* MnCoB in Ima2, #46: AM05 E_f -0.38 eV atom⁻¹
* Ba3MgO in Pm-3m, #221: DFT (r2SCAN) E_f -1.14 eV atom⁻¹